{"formula": "NaZnP", "sg": "P4/nmm", "case": "+3% uniaxial strain along [001]", "xc": "GGA-PBEsol", "remark": "doubtful", "ε_s": 18.2}